Rh [Fm$\bar{3}$m], unsupported (110) film with a thickness of 1.21 nm, made, 9-atomic-layer slab, ordered Cl adsorption on the top side at a coverage of 9.8 × 10¹⁴ atoms/cm²
functional: r²SCAN
remark: magnetic here, unlike the bulk, perhaps spuriously
height of Cl above the film's highest atom: 1.50 Å
shortest distance from adsorbed Cl to Rh: 2.42 Å
shortest distance from adsorbed Cl to Cl: 2.69 Å

Al3Sc [Pm-3m], free-standing 1.18 nm thick (111) film, 5 atomic layers, with 3.5 Cl atoms/nm² adsorbed in an ordered layer on the top face
functional: r²SCAN
height of Cl above the film's highest atom: 1.90 Å
shortest distance from adsorbed Cl to Al: 2.35 Å
shortest distance from adsorbed Cl to Sc: 2.55 Å

Ir [Fm$\bar{3}$m], unsupported (111) film with a thickness of 1.11 nm, made, 5-atomic-layer slab, ordered Cl adsorption on the top side at a coverage of 7.8 × 10¹⁴ atoms/cm²
functional: r²SCAN
height of Cl above the film's highest atom: 2.29 Å
shortest distance from adsorbed Cl to Ir: 2.29 Å
shortest distance from adsorbed Cl to Cl: 2.72 Å

MoP [P$\bar{6}$m2], unsupported (0001) film with a thickness of 0.8 nm, made, 5 atomic planes, Mo termination on each side, ordered Cl adsorption on the top surface at 5.5 atoms nm⁻²
functional: r²SCAN
height of Cl above the film's highest atom: 1.80 Å
shortest distance from adsorbed Cl to Mo: 2.50 Å